Calculated properties

an adlayer of CHC on N/Ti-terminated TiN(100), 1.07 nm² cell by r2SCAN+rVV10//rev-vdW-DF2 (remark: not checked against measurements; at best metastable in rev-vdW-DF2) -> E_form per adsorbate (mean, 10.2 nm⁻², reference states CH4(g), H2(g)) 4.89 eV
Pb2ZrTiO6 [R3m], substitutional Si impurity at the Zr site (Si_Zr), with the pure elements as reservoirs by rev-vdW-DF2 with HSE06 band edges (remark: not checked against measurements) -> formation energy ΔEf with the Fermi level at the center of the bandgap 2.60 eV, most stable charge state with the Fermi level at midgap 0.00 e
Al-terminated CsCl-type NiAl(100) with 7.6 H atoms per nm², deposited at random and annealed, mean of 2 samples, 131 Å² surface cell by r2SCAN (remark: not checked against measurements) -> fraction of reflected electrons with conserved in-plane wavevector 0.41, R_inter (fraction of electrons reflected into another band) 0.05
amorphous InGaO_x (In/Ga = 2/1), In atom (with a share of the trapped electrons; neighbours O at 2.17, 2.18 and 2.19 Å; nearest metal In at 2.90 Å; 3.46 Å from the defect) at interstitial H (charge -1; as a hydroxyl; nearest metals Ga at 2.4 Å, In at 2.6 Å, In at 2.6 Å, Ga at 2.8 Å and In at 2.9 Å) by r2SCAN (remark: a learned potential made the glass; metals trap two of the electrons, and in HSE06 such forms are almost never as stable as charge +1) -> s-electron gain inside the atomic sphere vs. the same atom with no defect 0.25
bare Cu(111) surface, reaction HCOOH → CHO2* + H* (by C-H scission), 0.88 nm² cell, gas at 10 Pa by transition-state theory on r2SCAN+rVV10 (remark: this method missed its lab check on sticking probabilities; with estimated vibrations) -> log10 of the prefactor of the reaction from the adsorbed state in s⁻¹ at 250 °C 12.9, base-10 logarithm of the unimolecular rate constant from the adsorbed state in s⁻¹ at 250 °C 4.1
Al,Ce-codoped polar orthorhombic (Pca2_1) ZrO2 with Al on 6.25% and Ce on 3.12% of the cation sites and compensating vacancies on 1.56% of the O sites, stress-free, one quasi-random Zr29Al2CeO63 cell, uniform polarization reversal through the tetragonal structure by r2SCAN (remark: the same calculation in r2SCAN+rVV10 missed its lab check; real films switch at far lower fields) -> intrinsic coercive field from the maximum slope of the switching path, forward 6.9 MV/cm, intrinsic coercive field from max. dE/dP along the path, backward switching 7.4 MV/cm
4H-SiC [P63mc], Ti interstitial defect (Ti_i), 4H polytype, charge +3, spin 1/2, about Cs symmetry, nucleus: Si with 4 C at 1.84 to 1.97 Å and 1 Ti at 2.54 Å, 2.54 Å from the atom with the most spin by HSE06 (remark: the isotropic part lacks core polarization) -> ²⁹Si HFC Axx (principal value of smallest magnitude) 3.52 MHz, ²⁹Si principal hyperfine coupling constant (intermediate in magnitude) 4.61 MHz, largest-magnitude principal value of the ²⁹Si hyperfine tensor 6.78 MHz
ordered Hf0.5Zr0.5O2 [Pc], substitutional Si impurity at the Hf site next to a vacant O site (Si_Hf–Va_O), polar orthorhombic phase, Hf and Zr in alternate (001) planes, charge +2, on the O site with 2 Hf at 2.04 to 2.14 Å and 1 Zr at 2.17 Å by r2SCAN (remark: such values missed their lab check) -> initial-state ΔEB(O 1s), defective minus perfect crystal, for a single atom 4.0 Å from the defect centre (lower signed value of 2 site types there) 0.32 eV, initial-state ΔEB(O 1s) w.r.t. perfect crystal (one atom at r = 4.0 Å from defect center, higher-valued of 2 site types at this r) 0.49 eV, O 1s initial-state CLS (binding-energy scale, perfect-crystal reference) of one atom at a distance of 4.9 Å from the defect centre 0.60 eV
Pt [Fm-3m], substrate-free layer, 4.98 nm thick, parallel to the (111) plane, 22 atomic layers, 300 K, current along [10-1], by projection on atomic spheres by PBEsol -> layer-resolved ballistic conductance fraction (layer 1 from the top) 4.1 %, layer-resolved ballistic conductance fraction (layer 2 from the top) 4.9 %, layer-resolved ballistic conductance fraction (layer 3 from the top) 4.6 %, layer-resolved ballistic conductance fraction (layer 4 from the top) 4.5 %, layer-resolved ballistic conductance fraction (layer 5 from the top) 4.5 %, layer-resolved ballistic conductance fraction (layer 6 from the top) 4.5 %
I-atom loss on electron ionization of gaseous CF2I (products: CF2⁺ + I + 2 e⁻) by B2GP-PLYP-D3(BJ)//ωB97X-D3(BJ) (remark: not checked against measurements) -> 0 K thermochemical threshold energy 12.07 eV
loss of one F atom from adsorbed AlHF2 to the surface, forming AlHF* and F*, on Al-terminated RuAl(100) by RPBE//rev-vdW-DF2 -> Ea from the adsorbed reactant 0.87 eV, apparent activation energy relative to the gas-phase reactant -0.99 eV
gaseous TiF4(thf), name: tetrafluoro(tetrahydrofuran)titanium by ωB97M-V without VV10//ωB97X-D3(BJ) -> electric dipole moment 5.84 D
gaseous SiMe3(StBu)⁺, doublet, cation of: (tert-butanethiolato)trimethylsilane by ωB97X-D3(BJ) -> Hirshfeld charge on Si 0.42 e, Hirshfeld charge on each CH3 ligand 0.00 e, Hirshfeld charge on the tert-butanethiolato ligand 0.58 e, Hirshfeld ρs(Si) 0.03, Hirshfeld Nα − Nβ for each methyl ligand 0.01, Hirshfeld spin population on the tert-butanethiolato ligand 0.92
Ir [Fm-3m], O atoms dispersed at random in the lattice interstices, 12.0 per 100 lattice sites by PBEsol -> ρ_calc 21.0 g/cc, volume dilatation referred to a perfect lattice of as many sites (uncertain by no less than 0.5 percentage points) 9.1 %
a-SiO2 with 4.1 surface OH sites per nm², band of the antisymmetric C-H stretch of CH3 bonded to N (the lower in wavenumber of 2 such; 3 modes per cell) at the reacting site before the step O-H* + O-Hf(NEtMe)3* → (O)2Hf(NEtMe)2* + HNEtMe (earlier: Hf(NEtMe)4 binds at O-H and loses NEtMe as HNEtMe), 1.5 nm² cell by PBEsol (remark: such values missed their lab check in r2SCAN+rVV10; one small patch, and a learned potential made the glass) -> harmonic band position averaged over modes with intensities as weights 2933 cm^-1
a-Al2O3 slab with 7.2 surface OH per nm², reaction C3H9OSi* + H2O → C3H10OSi + OH* at a full inhibitor layer of (dimethylamino)trimethylsilane (bound by SiMe3(NMe2) + H* → SiC3H9* + C2H7N; 2.7 per nm²), 1.11 nm² cell by rev-vdW-DF2//r2SCAN+rVV10 (remark: r2SCAN+rVV10 missed its lab check on layers' densities and losses; a higher saddle may lie on the way; one patch of a glass that a learned potential made; other bonds change too; the slab has a lower form) -> activation barrier relative to the adsorbed state 1.21 eV, energy of the transition state with respect to the separated reactants 0.47 eV